First-principles data

Formula & Symmetry & Functional & Result & experiment \\
\hline
LuTlSe2 & #166 & DFT (r2SCAN) & clamped-ion dielectric permittivity ε(∞) 7.42; frequency of the softest optical mode at the Brillouin-zone center 40 cm⁻¹; frequency of the highest phonon mode 197 cm⁻¹ & - \\
ZnLaAsTe & #160 & DFT (r2SCAN) & clamped-ion dielectric permittivity ε(∞) 12.13 & - \\
Ta2O3BrCl3 & #12 & DFT (r2SCAN) & clamped-ion dielectric permittivity ε(∞) 3.82 & - \\
HfMg6O8 & #225 & DFT (r2SCAN) & clamped-ion dielectric permittivity ε(∞) 3.15; frequency of the softest optical mode at the Brillouin-zone center 154 cm⁻¹; highest phonon frequency at Γ with the non-analytical term correction 698 cm⁻¹ & - \\
Li2CaSiO4 & Pmn21 & DFT (r2SCAN) & clamped-ion dielectric permittivity ε(∞) 2.82; frequency of the softest optical mode at the Brillouin-zone center 109 cm⁻¹; highest phonon frequency at Γ with the non-analytical term correction 1029 cm⁻¹; average frequency of the IR-active modes 204 cm⁻¹ & - \\
GaScO3 & #161 & DFT (r2SCAN) & clamped-ion dielectric permittivity ε(∞) 4.27; frequency of the softest optical mode at the Brillouin-zone center 175 cm⁻¹; highest phonon frequency at Γ with the non-analytical term correction 718 cm⁻¹; average frequency of the IR-active modes 314 cm⁻¹ & - \\
Na2TlSb & Fm-3m & hybrid DFT (HSE06) & clamped-ion dielectric permittivity ε(∞) 26.69; frequency of the softest optical mode at the Brillouin-zone center 24 cm⁻¹; highest phonon frequency at Γ with the non-analytical term correction 159 cm⁻¹ & - \\
LaRa2I2Br5 & #11 & DFT (r2SCAN) & clamped-ion dielectric permittivity ε(∞) 3.86 & - \\
NaKB2O4 & #146 & DFT (r2SCAN) & clamped-ion dielectric permittivity ε(∞) 2.34; frequency of the lowest-lying optical mode 68 cm⁻¹; highest phonon frequency at Γ with the non-analytical term correction 1560 cm⁻¹; inverse effective dielectric constant (1/ε_∞ − 1/ε_0) 0.282 & - \\
CsTlCO3 & P3m1 & DFT (r2SCAN) & clamped-ion dielectric permittivity ε(∞) 3.14; frequency of the softest optical mode at the Brillouin-zone center 39 cm⁻¹; highest phonon frequency at Γ with the non-analytical term correction 1451 cm⁻¹ & - \\
KN3 & #166 & DFT (r2SCAN) & clamped-ion dielectric permittivity ε(∞) 2.18 & KN3 (I4/mcm): electronic permittivity 2.3 \\
PbO & #129 & hybrid DFT (HSE06) & clamped-ion dielectric permittivity ε(∞) 4.89; frequency of the softest optical mode at the Brillouin-zone center 81 cm⁻¹; highest phonon frequency at Γ with the non-analytical term correction 500 cm⁻¹ & - \\